formula & case & method & remark & E$_B$ (positive = exothermic binding) from 2 atomic Cl, same charge +1 on both sides of the reaction [eV] \\
\hline
an O vacancy with added 2 Cl near the interface of amorphous SiO2 on amorphous InGaZnO4 & 0.8 Å into the amorphous InGaZnO4 from interface 1 & r2SCAN & one site in one model; not checked against measurements & 4.76 \\